DFT results

According to DFT-PBEsol, Al2 Fe2 Pt1 Rh1 Ti2 [#115] (remark: doubtful) has an E_form of -0.77 eV atom⁻¹. According to DFT-PBEsol, blue gold (AuIn2) ((110) biaxial strain, ε = -1.5%) (remark: doubtful) has an E_strained − E_unstrained of 1.984 meV/atom. At the DFT-r2SCAN level, Na1 O8 Sc1 W2 [#164] (remark: doubtful) shows a hole conductivity effective mass (directional harmonic mean) of 3.741 m₀. According to DFT-r2SCAN, Cr2 K1 O8 Rb1 Sr1 [#160] ((0001) biaxial strain, ε = +1.5%) has a calculated band gap of 3.19 eV.